Calculated properties

A (0 0 1) slab of scheelite-type lead tungstate (9.0 Å slab) was studied in PBEsol, where its mean distance to the closest neighbouring atom equals 1.913 Å, its geometric slab thickness excluding atomic radii equals 7.724 Å and its separation of the closest pair of atoms equals 1.756 Å.

A (0 1 0) slab of ordered ZnS₀.₅Se₀.₅ (Cm) (3.9 Å slab) was studied in PBEsol, where its mean distance to the closest neighbouring atom equals 2.274 Å, its geometric slab thickness excluding atomic radii equals 2.662 Å and its separation of the closest pair of atoms equals 2.238 Å.

Within PBEsol, a (11-20) slab of WSiC₂ (R3m) (4.6 Å slab) is found to have a mean distance to the closest neighbouring atom of 1.870 Å, a geometric slab thickness excluding atomic radii of 3.270 Å and a separation of the closest pair of atoms of 1.805 Å.

The (0001) surface of TiC (P63/mmc) (4.3 Å film) was studied in PBE, where its mean distance to the closest neighbouring atom equals 2.019 Å, its geometric slab thickness excluding atomic radii equals 2.023 Å and its separation of the closest pair of atoms equals 2.019 Å.

A (11-20) slab of vanadium niobium carbide VNbC₂ (P-6m2) (8.8 Å slab) was studied in PBEsol, where its mean distance to the closest neighbouring atom equals 2.034 Å, its geometric slab thickness excluding atomic radii equals 7.413 Å and its separation of the closest pair of atoms equals 1.917 Å.

A (001)-oriented slab of tantalum nickel boride TaNiB₂ (roughly 8 Å in thickness, outermost Ni sites occupied by Pt) was studied in PBEsol, where its mean distance to the closest neighbouring atom equals 1.980 Å, its distance between the outermost atomic planes equals 6.976 Å and its shortest interatomic distance between a substituted site and the remainder of the film equals 2.164 Å.

Within PBEsol, a (0 1 0) slab of Ti-Nb-Mo compound TiNbMo₂ (Imm2) (6.6 Å slab) is found to have a mean distance to the closest neighbouring atom of 2.640 Å, a geometric slab thickness excluding atomic radii of 4.360 Å and a separation of the closest pair of atoms of 2.581 Å.

Within PBEsol, a (1 0 0) slab of Ca-Ga compound CaGa (Cmcm) (3.9 Å slab) is found to have a mean distance to the closest neighbouring atom of 2.758 Å, a geometric slab thickness excluding atomic radii of 2.478 Å and a separation of the closest pair of atoms of 2.544 Å.

Within PBEsol, the (110) surface of TiMnZnPb (Pmm2) (9.4 Å film) (remark: doubtful) is found to have a mean distance to the closest neighbouring atom of 2.667 Å, a geometric slab thickness excluding atomic radii of 8.061 Å and a separation of the closest pair of atoms of 2.511 Å.

The (010) surface of Ti3CN2 (C2/c) (4.5 Å film) was studied in PBEsol, where its mean distance to the closest neighbouring atom equals 2.054 Å, its geometric slab thickness excluding atomic radii equals 3.117 Å and its separation of the closest pair of atoms equals 2.016 Å.

Within PBE, a (11-20) slab of B₂PSb (P3m1) (6.9 Å slab) is found to have a mean distance to the closest neighbouring atom of 1.991 Å, a geometric slab thickness excluding atomic radii of 5.985 Å and a separation of the closest pair of atoms of 1.862 Å.

The (010) surface of Au2Ag (Immm) (4.1 Å film) was studied in PBEsol, where its mean distance to the closest neighbouring atom equals 2.812 Å, its geometric slab thickness excluding atomic radii equals 2.141 Å and its separation of the closest pair of atoms equals 2.795 Å.

Within PBEsol, a (1 1 0) slab of titanium niobium silicide TiNbSi₄ (F222) (6.2 Å slab) is found to have a mean distance to the closest neighbouring atom of 2.444 Å, a geometric slab thickness excluding atomic radii of 5.566 Å and a separation of the closest pair of atoms of 2.378 Å.

Within PBE, a (0 1 0) slab of Cu-Sn compound CuSn₄ (Ccce) (12.1 Å slab) is found to have a mean distance to the closest neighbouring atom of 2.770 Å, a geometric slab thickness excluding atomic radii of 8.853 Å and a separation of the closest pair of atoms of 2.731 Å.

A (11-20) slab of tin hafnium germanide SnHfGe₂ (R3m) (4.3 Å slab) was studied in PBE (remark: doubtful: the cells may differ in a second way, such as a distortion that only some of them made, so their differences needn't come from the stated change), where its mean distance to the closest neighbouring atom equals 2.739 Å, its geometric slab thickness excluding atomic radii equals 2.614 Å and its separation of the closest pair of atoms equals 2.668 Å.

Within r²SCAN, a two-dimensional crystal of Ga₆Te₂SSe₃ is found to have a mean distance to the closest neighbouring atom of 2.448 Å, a distance between the outermost atomic planes of 4.939 Å, a lattice parameter a of 6.659 Å, an average distance between Te and its 3 nearest neighbours of 2.643 Å and an average distance between S and its 3 nearest neighbours of 2.330 Å.